| formula | space group | method | calculated smallest direct gap [eV] |
|---|---|---|---|
| GeSnO4 | P21/c | WC | 0.906 |